According to r2SCAN+rVV10, P4/mbm Hf3Ge2(100) on Pmc21 InGaN2(110) [wurtzite (10-10)] has a shortest distance across of 2.01 Å and an interface dipole of -0.637 eV. According to r2SCAN+rVV10, a film of TaAs(103) on Gd2O3(110) has a shortest distance across of 1.93 Å and an interface dipole of 2.50 eV. At the r2SCAN+rVV10 level, Sn(100) on HfO2(210) (polar orthorhombic hafnia structure) shows a spacing of 2.20 Å. At the r2SCAN level, Pb2Sc4O (I4/mmm) shows a largest atomic moment of 0.28 μB, a magnetisation of 0.14 T, a size of the spin polarisation at Fermi level of 47 % and a lead of parallel spins over the best other order of 21 meV per magnetic atom. At the r2SCAN+rVV10 with HSE06 band edges level, a film of WS2(0001) on BaHBr(001) shows a valence offset (film less substrate) of 0.827 eV and a conduction offset (film less substrate) of -1.75 eV. At the r2SCAN+rVV10 with HSE06 band edges level, a Cs(110) contact on cubic ZnS(110) (remark: this method failed a lab check: a barrier's change between two metals on one substrate) shows an electron barrier of 0.543 eV and a hole barrier of 2.86 eV. At the r2SCAN+rVV10 level, Fm-3m ZrO2(110) on Pm-3m KZnF3(110) shows a work of separation of 1.32 J/m², a shortest distance across of 1.88 Å and an interface dipole of -0.766 eV. According to r2SCAN+rVV10, a film of cubic CdSe(110) on CaF2(110) has a work of separation of 0.301 J/m², a shortest distance across of 2.26 Å and an interface dipole of 1.03 eV.